Calculated properties

## Pt4RuIrNi2Si8 (Cm, No. 8)
DFT (r2SCAN) results
remark: doubtful: it includes the strain energy of another functional's geometry
energy of mixing from Pt2IrNiSi4 and Pt2RuNiSi4 in the Pm structure: 0.312 meV/atom